We ran r2SCAN+rVV10 with PBEsol's Born charges and ε∞ on rutile TiO2 ((111) film clamped to the lattice of SnO2, space group Cc, the ideal rutile cell's axes a ≤ b, single domain at 0 K and fixed strain) (remark: this method missed its lab check; the cell is polar, so this may be a frozen ferroelectric's response; undoped rutile TiO2 comes out much too soft) and found that its Tr(ε_static)/3 is 109, its static dielectric constant perpendicular to the film is 128, its static k-value in the a direction is 75.2, its static dielectric constant along b is 75.2 and its zero-frequency relative permittivity for E ∥ c is 175.